Simulation summary

## 4H-SiC (P63mc) with Zn on 2.78% of the C sites (1.3×10²¹ cm⁻³), periodic array of neutral dopants, site beside 4 Si (hexagonal), at the undoped r2SCAN lattice, site symmetry 3m, no spin-orbit coupling
r2SCAN meta-GGA results
remark: not checked against measurements; another form is close in energy, and other methods may prefer it
theoretical mean energy of the third-lowest impurity band in the gap (above the valence band edge): 1.89 eV
theoretical bottom of the third-lowest impurity band in the gap (above the valence band edge): 1.53 eV
theoretical top of the third-lowest impurity band in the gap (above the valence band edge): 2.19 eV
filling of the third-lowest impurity band in the gap: 24 %
share on Zn of the third-lowest impurity band in the gap: 28 %
share on Zn's neighbors of the third-lowest impurity band in the gap: 29 %